formula, symmetry, case, method, result
V3Cr2, I4/mmm, -, r2SCAN meta-GGA, highest magnetic moment on any atom 1.31 μB; Js 0.17 T; absolute DOS spin polarization at EF 46 %
Bi8Se3, R-3m, (01-15) surface, r2SCAN+rVV10, work function 4.11 eV
P4S9, P2_1/m, without spin polarization, r2SCAN+D4, calculated bandgap 2.72 eV
Li6RhIn, Amm2, -, r2SCAN meta-GGA, magnetic moment 0.00 μB per atom